DFT results

ScGaO3 (R3c), on the lattice of ScAlO3 by GGA-PBEsol (remark: without LO-TO splitting) → highest zone-center phonon frequency 727 cm-1
TaPtS4, sheet, +3% biaxial strain in its plane by PET-MAD-S 1.6 (machine-learned potential) (remark: without LO-TO splitting) → highest zone-center phonon frequency 324 cm-1
K3Cl2Br (P-3m1) by GGA-PBE (remark: without LO-TO splitting) → highest zone-center phonon frequency 123 cm-1
TaAgS3 (R3c) by MACE-MPA-0 (machine-learned potential) (remark: without LO-TO splitting) → highest zone-center phonon frequency 416 cm-1
anti-Ruddlesden-Popper Sr4Sb2O (I4/mmm) by SCAN (remark: without LO-TO splitting) → highest zone-center phonon frequency 310 cm-1
Bi3SbSe6 (R3m) by PET-MAD-S 1.6+D3(BJ) (machine-learned potential) (remark: without LO-TO splitting) → highest zone-center phonon frequency 201 cm-1
HgZnSeTe (R3m) by PBE+D3(BJ) (remark: without LO-TO splitting) → highest zone-center phonon frequency 199 cm-1
A15 SnZr3 (Pm-3n) by GGA-PBE (remark: without LO-TO splitting) → highest zone-center phonon frequency 238 cm-1
L10 FeNi by r²SCAN (remark: without LO-TO splitting) → highest zone-center phonon frequency 304 cm-1
InS, 2D sheet, same cell size and shape as InSe by SevenNet-0 (machine-learned potential) (remark: without LO-TO splitting) → highest zone-center phonon frequency 267 cm-1
ScAl3N4 (Pm-3m), at 8 GPa by PW91 (remark: without LO-TO splitting) → highest zone-center phonon frequency 727 cm-1
GaSrLiP2 (I-4m2) by PET-OMat-S (machine-learned potential) (remark: without LO-TO splitting) → highest zone-center phonon frequency 435 cm-1
Ga3InTeSe3 (P3m1), (0001)-plane biaxial strain: -1.5% by r2SCAN+rVV10 (remark: without LO-TO splitting) → highest zone-center phonon frequency 303 cm-1
TiN by GGA-PBE (remark: without LO-TO splitting) → highest zone-center phonon frequency 506 cm-1
Ca3SbN (Pm-3m), +1% uniaxial strain along [110] by GGA-PBEsol (remark: without LO-TO splitting) → highest zone-center phonon frequency 323 cm-1
AuPd3 (Pm-3m), same cell size and shape as Ag3Au by EAM (force field) (remark: without LO-TO splitting) → highest zone-center phonon frequency 143 cm-1
ilmenite-type LiAsO3, (0001)-plane biaxial strain: +1.6% by GGA-PBEsol (remark: without LO-TO splitting) → highest zone-center phonon frequency 699 cm-1
InY2N3 (P-3m1), same cell size and shape as Sc2InN3 by GGA-PBEsol (remark: without LO-TO splitting) → highest zone-center phonon frequency 673 cm-1
ZrVCSn (Pmm2) by GGA-PBE (remark: without LO-TO splitting) → highest zone-center phonon frequency 644 cm-1
In2AsBi (P-4m2) by PET-MAD-S 1.6 (machine-learned potential) (remark: without LO-TO splitting) → highest zone-center phonon frequency 144 cm-1
L12 Ag3Au (Pm-3m) by PBE+D3(BJ) (remark: without LO-TO splitting) → highest zone-center phonon frequency 179 cm-1
YInAlP3 (I4mm) by PET-OMAD-S (machine-learned potential) (remark: without LO-TO splitting) → highest zone-center phonon frequency 319 cm-1
AlCuAg2 (P4/mmm), 4 GPa by GGA-PBEsol (remark: without LO-TO splitting) → highest zone-center phonon frequency 275 cm-1
ScInGa2O6 (P-3m1) by LDA (remark: without LO-TO splitting) → highest zone-center phonon frequency 689 cm-1
1T-HfSe2 (P-3m1), (0001)-plane biaxial strain: +1% by r2SCAN+rVV10 (remark: without LO-TO splitting) → highest zone-center phonon frequency 217 cm-1
SrB6 (Pm-3m), -2.4% uniaxial strain along [110] by GGA-PBEsol (remark: without LO-TO splitting) → highest zone-center phonon frequency 1245 cm-1
Hg2AsCl (R3m) by SevenNet-0 (machine-learned potential) (remark: without LO-TO splitting) → highest zone-center phonon frequency 175 cm-1
FeCo7 (Pmm2) by EAM (force field) (remark: without LO-TO splitting) → highest zone-center phonon frequency 317 cm-1
TiSiC2 (P6_3mc) by GGA-PBE (remark: without LO-TO splitting) → highest zone-center phonon frequency 781 cm-1
CSi3 (P3m1) by PET-OMat-S (machine-learned potential) (remark: without LO-TO splitting) → highest zone-center phonon frequency 686 cm-1
PbSi4C5 (R3m), (0001)-plane biaxial strain: -3.6% by GGA-PBE (remark: without LO-TO splitting) → highest zone-center phonon frequency 942 cm-1
Na2BiVO6 (R3) by MACE-MPA-0 (machine-learned potential) (remark: without LO-TO splitting) → highest zone-center phonon frequency 717 cm-1